- BaPbF6 (barium hexafluoroplumbate) (space group #148): PET-MAD-S 1.6+D3(BJ) (machine-learned potential) Hill shear modulus 24.53 GPa, Young's modulus (Voigt–Reuss–Hill average) 62.25 GPa, c11 85.56 GPa, c12 25.30 GPa, c13 16.30 GPa, c33 119.4 GPa